Simulation summary

polar orthorhombic (Pca21) HfO2 with Y on 6.25% of the cation sites and compensating vacancies on 1.56% of the O sites, (111) film at +2% biaxial strain, one quasi-random Hf30Y2O63 cell, uniform polarization reversal through the tetragonal structure
functional: DFT (PBEsol)
remark: the same calculation in r2SCAN+rVV10 missed its lab check; the tetragonal structure is distorted; real films switch at far lower fields
intrinsic switching field from the maximum slope of the energy path, forward: 11.6 MV/cm
intrinsic E_c from the steepest slope of the path (backward): 9.7 MV/cm

Pca2₁ ZrO2 with Mg on 6.25% and W on 6.25% of the cation sites, stress-free, one SQS (Zr28Mg2W2O64), homogeneous switching, polar layers become spacers and spacers become polar
functional: DFT (r2SCAN)
remark: the same calculation in r2SCAN+rVV10 missed its lab check; another path to the same state is lower; real films switch at far lower fields
intrinsic switching field from the maximum slope of the energy path, forward: 7.7 MV/cm
intrinsic E_c from the steepest slope of the path (backward): 7.1 MV/cm

polar o-ZrO2 with 6.25% of the cations replaced by In and 1.56% of the O sites left vacant as compensation, uniform switching with polar-spacer interchange, (001) film, ε_biax = +2%, one quasirandom Zr30In2O63 cell
functional: r2SCAN+rVV10
remark: this method missed its lab check; the path passes a structure below both polar states; real films switch at far lower fields
intrinsic switching field from the maximum slope of the energy path, forward: 23.5 MV/cm
intrinsic E_c from the steepest slope of the path (backward): 19.9 MV/cm

polar Pca2₁ phase of ZrO2 with 6.25 cat.% V and N on 3.12% of anion sites, fully relaxed, one Zr30V2O62N2 SQS, uniform switching through the tetragonal P4_2/nmc structure
functional: r2SCAN+rVV10
remark: this method missed its lab check; real films switch at far lower fields
intrinsic switching field from the maximum slope of the energy path, forward: 12.0 MV/cm
intrinsic E_c from the steepest slope of the path (backward): 12.3 MV/cm

polar o-Hf0.5Zr0.5O2 with 6.25% of the cations replaced by Mg and 3.12% of the O sites left vacant as compensation, 0% biaxially strained (001) film, disorder represented by a single Hf15Zr15Mg2O62 SQS, concerted polarization flip via Pbcm as the oxygens pass between cations from one side of their plane to the other
functional: r2SCAN+rVV10
remark: this method missed its lab check; real films switch at far lower fields
intrinsic switching field from the maximum slope of the energy path, forward: 20.7 MV/cm
intrinsic E_c from the steepest slope of the path (backward): 14.2 MV/cm

Mg and Sn co-doped wurtzite GaN (12.5% and 12.5% of cation sites, respectively), fully relaxed, one Ga36Mg6Sn6N48 SQS, uniform switching through the layered hexagonal (P6_3/mmc) structure
functional: r2SCAN+rVV10
remark: this method missed its lab check; real films switch at far lower fields
intrinsic switching field from the maximum slope of the energy path, forward: 32.8 MV/cm
intrinsic E_c from the steepest slope of the path (backward): 32.9 MV/cm

Ca and Sn co-doped wurtzite AlN (4.17% and 4.17% of cation sites, respectively), fully relaxed, one Al44Ca2Sn2N48 SQS, uniform switching through the layered hexagonal (P6_3/mmc) structure
functional: DFT (LDA)
remark: the same calculation in r2SCAN+rVV10 missed its lab check; real films switch at far lower fields
intrinsic switching field from the maximum slope of the energy path, forward: 26.7 MV/cm
intrinsic E_c from the steepest slope of the path (backward): 27.0 MV/cm

wurtzite AlN doped with 8.33% Y on the cation sites, (0001)-oriented film at +2% epitaxial strain, biaxial, one Al44Y4N48 special quasirandom structure, uniform switching through the hexagonal layered (h-BN-type) phase
functional: DFT (r2SCAN)
remark: the same calculation in r2SCAN+rVV10 missed its lab check; real films switch at far lower fields
intrinsic switching field from the maximum slope of the energy path, forward: 27.7 MV/cm
intrinsic E_c from the steepest slope of the path (backward): 27.6 MV/cm

Pca2₁ ZrO2 with La on 12.5% and W on 6.25% of the cation sites, fully relaxed, one Zr26La4W2O64 SQS, uniform switching through the tetragonal P4_2/nmc structure
functional: DFT (PBEsol)
remark: the same calculation in r2SCAN+rVV10 missed its lab check; probably an upper bound; the tetragonal structure is distorted; real films switch at far lower fields
intrinsic switching field from the maximum slope of the energy path, forward: 7.7 MV/cm
intrinsic E_c from the steepest slope of the path (backward): 9.5 MV/cm

Mg and Sn co-doped wurtzite AlN (8.33% and 8.33% of cation sites, respectively), fully relaxed, one Al40Mg4Sn4N48 SQS, uniform switching through the layered hexagonal (P6_3/mmc) structure
functional: DFT (LDA)
remark: the same calculation in r2SCAN+rVV10 missed its lab check; real films switch at far lower fields
intrinsic switching field from the maximum slope of the energy path, forward: 24.7 MV/cm
intrinsic E_c from the steepest slope of the path (backward): 23.8 MV/cm

polar o-Hf0.5Zr0.5O2 with 3.12% of the cations replaced by Mg and 1.56% of the O sites left vacant as compensation, uniform switching with polar-spacer interchange, (001) film, ε_biax = +1%, one quasirandom Zr16Hf15MgO63 cell
functional: r2SCAN+rVV10
remark: this method missed its lab check; real films switch at far lower fields
intrinsic switching field from the maximum slope of the energy path, forward: 24.1 MV/cm
intrinsic E_c from the steepest slope of the path (backward): 30.1 MV/cm

polar orthorhombic (Pca21) HfO2 with La on 6.25% of the cation sites and compensating vacancies on 1.56% of the O sites, (001) film at +1% biaxial strain, one quasi-random Hf30La2O63 cell, uniform polarization reversal through the tetragonal structure
functional: DFT (LDA)
remark: the same calculation in r2SCAN+rVV10 missed its lab check; the tetragonal structure is no minimum here, so the path may pass by others; real films switch at far lower fields
intrinsic switching field from the maximum slope of the energy path, forward: 12.8 MV/cm
intrinsic E_c from the steepest slope of the path (backward): 9.5 MV/cm

Pca2₁ HfO2 with Sc on 3.12% and V on 3.12% of the cation sites, stress-free, one SQS (Hf30ScVO64), homogeneous switching, polar layers become spacers and spacers become polar
functional: DFT (PBEsol)
remark: the same calculation in r2SCAN+rVV10 missed its lab check; another path to the same state is lower; real films switch at far lower fields
intrinsic switching field from the maximum slope of the energy path, forward: 14.0 MV/cm
intrinsic E_c from the steepest slope of the path (backward): 14.2 MV/cm

polar orthorhombic (Pca21) HfO2 with Y on 3.12% of the cation sites and V on 3.12% of the cation sites, stress-free, one quasi-random Hf30YVO64 cell, uniform polarization reversal with the polar and spacer layers swapping roles
functional: DFT (PBEsol)
remark: the same calculation in r2SCAN+rVV10 missed its lab check; another path to the same state is lower; real films switch at far lower fields
intrinsic switching field from the maximum slope of the energy path, forward: 13.5 MV/cm
intrinsic E_c from the steepest slope of the path (backward): 14.5 MV/cm

polar orthorhombic HfO2 whose cation sites are 12.5% Gd and 6.25% Si, with 3.12% of the O sites vacant to compensate, unstressed, one Hf26Gd4Si2O62 SQS, uniform polarization inversion, SA-type oxygen displacement across the cation planes, Pbcm structure on the path
functional: DFT (LDA)
remark: the same calculation in r2SCAN+rVV10 missed its lab check; the polar phase is strongly distorted; real films switch at far lower fields
intrinsic switching field from the maximum slope of the energy path, forward: 22.8 MV/cm
intrinsic E_c from the steepest slope of the path (backward): 31.3 MV/cm

wurtzite ZnO with Hf on 4.17% of the cation sites and compensating vacancies on 4.17% of the cation sites, stress-free, one quasi-random Zn44Hf2O48 cell, uniform polarization reversal through the layered hexagonal structure
functional: r2SCAN+rVV10
remark: this method missed its lab check; real films switch at far lower fields
intrinsic switching field from the maximum slope of the energy path, forward: 11.2 MV/cm
intrinsic E_c from the steepest slope of the path (backward): 10.4 MV/cm

polar orthorhombic Hf0.5Zr0.5O2 (No. 29) with 3.12% of the anions replaced by N and 1.56% of the O sites vacant to balance charge, (111) layer under equibiaxial strain of -2%, one Hf16Zr16O61N2 special quasi-random cell, domain-wall-free polarization reversal through the tetragonal phase
functional: DFT (PBEsol)
remark: the same calculation in r2SCAN+rVV10 missed its lab check; the tetragonal structure is distorted; real films switch at far lower fields
intrinsic switching field from the maximum slope of the energy path, forward: 9.7 MV/cm
intrinsic E_c from the steepest slope of the path (backward): 6.5 MV/cm

polar o-HfO2 with 12.5% of the cations replaced by Gd and 3.12% of the O sites left vacant as compensation, +2% biaxially strained (111) film, disorder represented by a single Hf28Gd4O62 SQS, concerted polarization flip via Pbcm as the oxygens pass between cations from one side of their plane to the other
functional: DFT (r2SCAN)
remark: the same calculation in r2SCAN+rVV10 missed its lab check; real films switch at far lower fields
intrinsic switching field from the maximum slope of the energy path, forward: 19.2 MV/cm
intrinsic E_c from the steepest slope of the path (backward): 39.0 MV/cm

Zn and Ti co-doped wurtzite AlN (8.33% and 8.33% of cation sites, respectively), (0001)-oriented film at -2% epitaxial strain, biaxial, one Al40Zn4Ti4N48 special quasirandom structure, uniform switching through the hexagonal layered (h-BN-type) phase
functional: DFT (r2SCAN)
remark: the same calculation in r2SCAN+rVV10 missed its lab check; real films switch at far lower fields
intrinsic switching field from the maximum slope of the energy path, forward: 40.7 MV/cm
intrinsic E_c from the steepest slope of the path (backward): 40.4 MV/cm

polar o-HfO2 with 12.5% of the cations replaced by Y and 3.12% of the O sites left vacant as compensation, uniform switching with polar-spacer interchange, (111) film, ε_biax = 0%, one quasirandom Hf28Y4O62 cell
functional: DFT (r2SCAN)
remark: the same calculation in r2SCAN+rVV10 missed its lab check; real films switch at far lower fields
intrinsic switching field from the maximum slope of the energy path, forward: 9.5 MV/cm
intrinsic E_c from the steepest slope of the path (backward): 3.4 MV/cm

Mg and Si co-doped wurtzite Al0.75Sc0.25N (4.17% and 4.17% of cation sites, respectively), fully relaxed, one Al32Sc12Si2Mg2N48 SQS, uniform switching through the layered hexagonal (P6_3/mmc) structure
functional: DFT (PBEsol)
remark: the same calculation in r2SCAN+rVV10 missed its lab check; real films switch at far lower fields
intrinsic switching field from the maximum slope of the energy path, forward: 13.5 MV/cm
intrinsic E_c from the steepest slope of the path (backward): 13.1 MV/cm

Ce-doped polar orthorhombic ZrO2 (Pca2₁) with Ce on 6.25% of cation sites, (111) layer under equibiaxial strain of +1%, one Zr30Ce2O64 special quasi-random cell, domain-wall-free polarization reversal through the tetragonal phase
functional: DFT (LDA)
remark: the same calculation in r2SCAN+rVV10 missed its lab check; real films switch at far lower fields
intrinsic switching field from the maximum slope of the energy path, forward: 7.6 MV/cm
intrinsic E_c from the steepest slope of the path (backward): 7.4 MV/cm

wurtzite AlN with Mg on 8.33% of the cation sites and Hf on 8.33% of the cation sites, (0001) film at 0% biaxial strain, one quasi-random Al40Mg4Hf4N48 cell, uniform polarization reversal through the layered hexagonal structure
functional: DFT (PBEsol)
remark: the same calculation in r2SCAN+rVV10 missed its lab check; real films switch at far lower fields
intrinsic switching field from the maximum slope of the energy path, forward: 26.8 MV/cm
intrinsic E_c from the steepest slope of the path (backward): 26.1 MV/cm

polar Pca2₁ phase of Hf0.5Zr0.5O2 with 3.12 cat.% Al and H on 1.56% of anion sites, fully relaxed, one Zr16Hf15AlO63H SQS, uniform switching through the tetragonal P4_2/nmc structure
functional: DFT (r2SCAN)
remark: the same calculation in r2SCAN+rVV10 missed its lab check; real films switch at far lower fields
intrinsic switching field from the maximum slope of the energy path, forward: 13.3 MV/cm
intrinsic E_c from the steepest slope of the path (backward): 9.6 MV/cm

Ti-doped polar orthorhombic Hf0.5Zr0.5O2 (Pca2₁) with Ti on 12.5% of cation sites, +2% biaxially strained (111) film, disorder represented by a single Hf14Zr14Ti4O64 SQS, concerted polarization flip via Pbcm as the oxygens pass between cations from one side of their plane to the other
functional: r2SCAN+rVV10
remark: this method missed its lab check; real films switch at far lower fields
intrinsic switching field from the maximum slope of the energy path, forward: 13.1 MV/cm
intrinsic E_c from the steepest slope of the path (backward): 14.2 MV/cm

polar o-Hf0.5Zr0.5O2 with 6.25% of the cations replaced by Tb and 1.56% of the O sites left vacant as compensation, fully relaxed, one Hf15Zr15Tb2O63 SQS, uniform switching through the tetragonal P4_2/nmc structure
functional: DFT (LDA)
remark: the same calculation in r2SCAN+rVV10 missed its lab check; real films switch at far lower fields
intrinsic switching field from the maximum slope of the energy path, forward: 9.6 MV/cm
intrinsic E_c from the steepest slope of the path (backward): 7.5 MV/cm

Pca2₁ HfO2 with Sr on 6.25% and W on 6.25% of the cation sites, fully relaxed, one Hf28Sr2W2O64 SQS, uniform switching through the tetragonal P4_2/nmc structure
functional: DFT (LDA)
remark: the same calculation in r2SCAN+rVV10 missed its lab check; real films switch at far lower fields
intrinsic switching field from the maximum slope of the energy path, forward: 10.4 MV/cm
intrinsic E_c from the steepest slope of the path (backward): 13.3 MV/cm

wurtzite AlN with oxygen substituted on 6.25% of anion sites and a compensating cation-vacancy concentration of 2.08% of cation sites, (0001) film at +3% biaxial strain, Al47N45O3 cell, uniform polarization reversal through the layered hexagonal structure
functional: DFT (PBEsol)
remark: the same calculation in r2SCAN+rVV10 missed its lab check; real films switch at far lower fields
intrinsic switching field from the maximum slope of the energy path, forward: 20.3 MV/cm
intrinsic E_c from the steepest slope of the path (backward): 20.3 MV/cm

polar o-Hf0.5Zr0.5O2 with 6.25% of the cations replaced by Ba and 3.12% of the O sites left vacant as compensation, 0% biaxially strained (001) film, disorder represented by a single Hf15Zr15Ba2O62 SQS, concerted polarization flip via Pbcm as the oxygens pass between cations from one side of their plane to the other
functional: DFT (LDA)
remark: the same calculation in r2SCAN+rVV10 missed its lab check; real films switch at far lower fields
intrinsic switching field from the maximum slope of the energy path, forward: 17.4 MV/cm
intrinsic E_c from the steepest slope of the path (backward): 17.8 MV/cm

polar orthorhombic (Pca21) Hf0.5Zr0.5O2 with La on 6.25% of the cation sites and Ta on 6.25% of the cation sites, (001) film at -2% biaxial strain, one quasi-random Hf14Zr14La2Ta2O64 cell, uniform polarization reversal with the polar and spacer layers swapping roles
functional: DFT (r2SCAN)
remark: the same calculation in r2SCAN+rVV10 missed its lab check; real films switch at far lower fields
intrinsic switching field from the maximum slope of the energy path, forward: 12.0 MV/cm
intrinsic E_c from the steepest slope of the path (backward): 12.0 MV/cm

w-ZnO with 2.08% Se on the anion sublattice, homogeneous ferroelectric switching via the layered hexagonal (h-BN-like) state, Zn48O47Se supercell, zero external stress
functional: DFT (LDA)
remark: the same calculation in r2SCAN+rVV10 missed its lab check; real films switch at far lower fields
intrinsic switching field from the maximum slope of the energy path, forward: 20.6 MV/cm
intrinsic E_c from the steepest slope of the path (backward): 20.9 MV/cm

w-AlN with 6.25% Hf and 2.08% compensating vacancies on the cation sublattice, (0001)-oriented film at -1% epitaxial strain, biaxial, one Al44Hf3N48 special quasirandom structure, uniform switching through the hexagonal layered (h-BN-type) phase
functional: DFT (LDA)
remark: the same calculation in r2SCAN+rVV10 missed its lab check; real films switch at far lower fields
intrinsic switching field from the maximum slope of the energy path, forward: 32.6 MV/cm
intrinsic E_c from the steepest slope of the path (backward): 32.6 MV/cm